Simulation summary

According to GGA-PBEsol, GdGaAl2O6 [Cm] has a mean bond length between the Gd site and its 4 nearest neighbours of 2.170 Å.